At the DFT-PBE level, orthorhombic Fe<sub>3</sub>PtPd<sub>4</sub>Ni<sub>4</sub> (space group Pmm2, no. 25) (+1.5% [100]/[010] shear strain) shows a net magnetic moment μ of 1.12 μB per atom.
According to DFT-PBE, Ti3Cr2Mn7 (space group P-3m1) has a net magnetic moment μ of 0.12 μB per atom.
At the DFT-PBE level, orthorhombic FeMnPtNi (space group Pmmm, no. 47) shows a net magnetic moment μ of 0.00 μB per atom.
According to DFT-PBEsol, Nb2MnCo3 (space group P63/mmc) has a net magnetic moment μ of 0.26 μB per atom.